{"formula": "monoclinic Ti3NbAl8", "sg": "Cm", "case": "+2% axial strain in the [010] direction", "xc": "WC", "theoretical Eg [eV]": 0.0}
{"formula": "monoclinic SnCd5S3TeSe2", "sg": "Cm", "xc": "r2SCAN meta-GGA", "mean atomic volume [Å3/atom]": 23}
{"formula": "tetragonal ordered GeTe0.5Se0.5", "sg": "P4/mmm", "case": "+1% axial strain in the [110] direction", "xc": "TASK", "theoretical Eg [eV]": 0.0}
{"formula": "delafossite CuGaO2", "sg": "R-3m", "case": "+1.5% uniaxial strain along [11-20], other dimensions held", "xc": "HSE06 hybrid DFT", "mean NN distance [Å]": 1.895, "minimum distance from Cu to its nearest neighbors [Å]": 1.863, "maximum first-shell Cu–neighbour separation r_max [Å]": 1.863}
{"formula": "tetragonal ZnAc2O4", "sg": "I4/mmm", "xc": "SevenNet-0 (machine-learned potential)", "remark": "without LO-TO splitting", "ω_max(Γ) [cm⁻¹]": 543}
{"formula": "trigonal B4P2AsSb", "sg": "P3m1", "xc": "PET-OMat-S (machine-learned potential)", "GH [GPa]": 113.8, "E_Hill [GPa]": 264.3, "stiffness matrix element C11 [GPa]": 286.3, "stiffness matrix element C12 [GPa]": 61.00, "stiffness matrix element C13 [GPa]": 32.03, "stiffness matrix element C33 [GPa]": 349.6}
{"formula": "TiNiGe", "sg": "P-6m2", "xc": "PET-OMat-S (machine-learned potential)", "stiffness matrix element C44 [GPa]": 71.96, "Poisson's ratio (Voigt–Reuss–Hill average)": 0.268, "polycrystalline longitudinal elastic wave velocity vl [km s⁻¹]": 5.896, "polycrystalline shear wave velocity [km s⁻¹]": 3.322, "θD^el [K]": 457.7}
{"formula": "cubic LiHfRhGe", "sg": "F-43m", "xc": "DFT (PBEsol)", "Poisson's ratio (Voigt–Reuss–Hill average)": 0.298, "polycrystalline longitudinal elastic wave velocity vl [km s⁻¹]": 4.925, "polycrystalline shear wave velocity [km s⁻¹]": 2.644, "θD^el [K]": 359.2}
{"formula": "trigonal BaMoWO6", "sg": "P-31c", "xc": "r2SCAN meta-GGA", "magnetization M [μB/atom]": 0.2}
{"formula": "Ca3SnF2", "sg": "Cmcm", "case": "at 1.5 GPa", "xc": "r2SCAN meta-GGA", "remark": "doubtful", "directionally averaged hole effective mass (harmonic mean) [m₀]": 0.579}
{"formula": "C10H10Cl4N2Pt", "sg": "C2/m", "case": "at 3 GPa", "xc": "r2SCAN+D3(BJ)-ATM+SOC", "theoretical Eg [eV]": 0.9}
{"formula": "Ir2Co3Ag", "sg": "P3m1", "xc": "DFT (PBEsol)", "magnetization M [μB/atom]": 1.0}
{"formula": "hexagonal MgPbSSe", "sg": "P-6m2", "case": "under biaxial strain of -0.8% in the (0001) plane", "xc": "GW (G0W0@PBE)", "theoretical Eg [eV]": 0.9}
{"formula": "tetragonal CClN", "sg": "I4mm", "case": "at 1.5 GPa", "xc": "HSE06+D3", "remark": "doubtful", "directionally averaged hole effective mass (harmonic mean) [m₀]": 1.352}
{"formula": "monoclinic YTaS4", "sg": "P2/m", "xc": "r2SCAN+D3(BJ)", "avg. NN distance at the Y site (6 neighbors) [Å]": 2.691}
{"formula": "rhombohedral Sn2SiC", "sg": "R3m", "xc": "HSE06 hybrid DFT", "heat of formation [eV atom⁻¹]": 0.5}
{"formula": "monoclinic ordered PbCdS0.5Se1.5", "sg": "Cm", "case": "at 3 GPa", "xc": "HSE06 hybrid DFT", "theoretical smallest valence-to-conduction band gap at the same k-point [eV]": 1.377}
{"formula": "monoclinic Cs2Hg2Te3", "sg": "C2/m", "case": "[100]–[010] shear strain: +4.5%", "xc": "r2SCAN meta-GGA", "E(ε) − E(0) [meV atom⁻¹]": 2.699, "shear stress σs [GPa]": 0.438}
{"formula": "cubic ordered SrZr0.5Ti0.5O3", "sg": "Fm-3m", "xc": "HSE06 hybrid DFT", "heat of formation [eV atom⁻¹]": -3.3}
{"formula": "monoclinic NaBiPb2O6", "sg": "C2/m", "xc": "ωB97X", "theoretical smallest valence-to-conduction band gap at the same k-point [eV]": 6.147}
{"formula": "cubic Cd3PbSe4", "sg": "Pm-3m", "xc": "DFT (PBEsol)", "remark": "without LO-TO splitting", "ω_max(Γ) [cm⁻¹]": 151}
{"formula": "trigonal HfSn4Se10", "sg": "P-3m1", "case": "-4.5% axial strain in the [1-100] direction", "xc": "r2SCAN+D3(BJ)", "theoretical smallest valence-to-conduction band gap at the same k-point [eV]": 1.106}
{"formula": "gamma-Bi2Sn2O7", "case": "+2% [110] uniaxial strain, lateral dimensions fixed", "xc": "M08-SO", "strong optical absorption onset E_onset at 10 μm⁻¹ [eV]": 7.086, "power reflection coefficient at 589 nm [%]": 11.44, "refractive index at 589 nm": 2.022, "extinction coefficient k at 589 nm": 0.000, "refractive index at 193 nm": 2.561, "extinction coefficient k at 193 nm": 0.000}
{"formula": "CsKNb2O6", "sg": "Amm2", "case": "on the lattice of RbKNb2O6", "xc": "r2SCAN meta-GGA", "theoretical Eg [eV]": 2.6}
{"formula": "tetragonal Mg4Au3In", "sg": "P4/mmm", "xc": "PET-OMat-S (machine-learned potential)", "heat of formation [eV atom⁻¹]": -0.5}
{"formula": "Al3VO7", "sg": "R3m", "xc": "PET-MAD-S 1.6 (machine-learned potential)", "mean atomic volume [Å3/atom]": 11}
{"formula": "orthorhombic Br", "sg": "Pbcm", "xc": "HSE06+D3(BJ)", "theoretical Eg [eV]": 2.2}
{"formula": "TlInB2O6", "sg": "R-3", "case": "-2% biaxial strain in the (11-20) plane", "xc": "r2SCAN meta-GGA", "electron band mass [m₀]": 0.47}
{"formula": "trigonal Au2TiF6", "sg": "P-31m", "xc": "DFT (PBEsol)", "density [g/cm^3]": 7.457, "mean NN distance [Å]": 2.019, "lattice parameter a [Å]": 4.926, "lattice constant c [Å]": 5.889, "avg. NN distance at the Au site (6 neighbors) [Å]": 2.506}
{"formula": "rhombohedral Zr6CSb", "sg": "R-3", "xc": "AM05", "density of states within about 0.2 eV of the Fermi energy [states/eV per atom]": 0.781}
{"formula": "tetragonal AgGa4AlSe8", "sg": "P-42m", "case": "in the AgIn4AlSe8 lattice", "xc": "DFT (PBEsol)", "stiffness matrix element C33 [GPa]": 27.73, "stiffness matrix element C44 [GPa]": 19.77, "Poisson's ratio (Voigt–Reuss–Hill average)": 0.157, "polycrystalline longitudinal elastic wave velocity vl [km s⁻¹]": 3.088, "polycrystalline shear wave velocity [km s⁻¹]": 1.970, "θD^el [K]": 214.0}
{"formula": "rhombohedral NaLaZr2O6", "sg": "R3", "case": "-2.25% axial strain in the [1-100] direction", "xc": "HSE06 hybrid DFT", "lattice parameter a [Å]": 5.650, "lattice constant c [Å]": 14.36, "density [g/cm^3]": 5.447, "mean NN distance [Å]": 2.120, "minimum distance from Zr to its nearest neighbors [Å]": 2.034, "maximum first-shell Zr–neighbour separation r_max [Å]": 2.164}